Calculations on As2Te3O11 (P-1) with r²SCAN+rVV10 and r²SCAN yield an effective longitudinal optical phonon frequency of 58 meV.

Calculations on YAsP₄ (P2₁/m) with DFT-r2SCAN yield a mean phonon frequency ⟨ω⟩ for Y atoms of 141 cm^-1, a mean phonon frequency ⟨ω⟩ for As atoms of 164 cm^-1 and a mean phonon frequency ⟨ω⟩ for P atoms of 305 cm^-1.

With r²SCAN + spin-orbit coupling, we obtain for positive charge carriers (holes) in zavaritskite (bismuth oxyfluoride) a S (300 K, doping 1e+18 cm⁻³) of 684 μV/K, a S (300 K, doping 1e+19 cm⁻³) of 485 μV/K, a S (300 K, doping 1e+20 cm⁻³) of 288 μV/K and a S (300 K, doping 1e+21 cm⁻³) of 104 μV/K.

With r²SCAN+U and HSE06, we obtain for hafnium titanium fluoride (HfTiF₆) (R-3m) a highest infrared-active longitudinal optical mode frequency of 621 cm^-1.

Calculations on WGe₂ (tungsten digermanide) (I4/mmm) with DFT-r2SCAN yield a √⟨u_c²⟩ of W at 298 K of 0.051 Å, a square root of the mean-square displacement (MSD) of W along an axis normal to c at 298 K of 0.052 Å, a √⟨u_c²⟩ of Ge at 298 K of 0.058 Å and a square root of the mean-square displacement (MSD) of Ge along an axis normal to c at 298 K of 0.062 Å.

Calculations on SrLaGaO₄ (strontium lanthanum gallate) (I4mm) with DFT-r2SCAN yield a highest infrared-active longitudinal optical mode frequency of 697 cm^-1.

Calculations on Ca2Ge7O16 (P-4b2) with DFT-r2SCAN yield a frequency of the most intense Raman mode of 438 cm^-1, a percentage of the total Raman spectral area in the strongest line of 23, a Raman efficiency of the strongest peak of 74 ×10⁻⁹ per cm per sr, a sum of the scattering efficiencies of all Raman lines of 320 ×10⁻⁹ per cm per sr and an average high-frequency dielectric constant ε∞ of 3.30.

With DFT-r2SCAN, we obtain for SrRh₂P₄O₁₄ (P-1) (for T = 300 K) a Λ_median of heat-carrying phonons of 25 nm, a median speed of heat-carrying phonons of 3.1 km/s and a median lifetime of heat-carrying phonons of 6.3 ps.

Calculations on vanadium selenide (VSe₅) (Cmcm) (for T = 300 K) with r²SCAN+rVV10 (remark: metallic, and in good metals electrons carry most of the heat; the lattice part leaves out scattering by electrons, so may be too high) yield a lattice contribution to the thermal conductivity parallel to a of 8.6 W m⁻¹ K⁻¹, a lattice thermal conductivity along [010] of 1.1 W m⁻¹ K⁻¹ and a lattice part of the thermal conductivity along c of 3.7 W m⁻¹ K⁻¹.

Calculations on PdSe2O5 (C2/c) (at 300 K) with r²SCAN+rVV10 yield a Λ_median of heat-carrying phonons of 25 nm, a median speed of heat-carrying phonons of 2.1 km/s and a median lifetime of heat-carrying phonons of 11 ps.

Calculations on hafnium silicide (Hf₅Si₄) (P4₁2₁2) (for T = 600 K) with DFT-r2SCAN yield a Λ_median of heat-carrying phonons of 63 nm, a median speed of heat-carrying phonons of 2.8 km/s and a median lifetime of heat-carrying phonons of 19 ps.

With DFT-r2SCAN, we obtain for half-Heusler SnCoTa a maximum longitudinal piezoelectric coefficient e33* of 1.40 C/m², a maximum longitudinal piezoelectric strain coefficient of 8.4 pC/N, a largest shear component of the piezoelectric strain tensor of 14.5 pC/N, a hydrostatic d coefficient magnitude of 0.0 pC/N, a largest longitudinal open-circuit electric field per unit uniaxial stress of 30.1 mV m/N and a max. coupling kt² of 2.5 %.